HSE06 predicts that orthorhombic InAg2SbSe4 [Aem2] has an electron effective mass m* of 0.45 m₀. PBEsol predicts that trigonal AlWV(11-20) [P3m1] (8.7 Å thin film) has a surface energy γ of 2.69 J/m². r²SCAN predicts that Hf replacing Ga in B1 gallium mononitride (site fraction 1/27) (remark: doubtful) has a ΔE_sub of -2.78 eV. PBEsol predicts that a neutral Mo monovacancy in tetragonal MoGeO4 [I41md] (24-atom host supercell) has a N(E) within ~0.4 eV of EF of 0.146 states/eV per atom, a DOS spin polarization near EF of 20.64 %, a net spin magnetisation per cell of 1.514 μB and a max. atomic spin moment ms of 0.461 μB.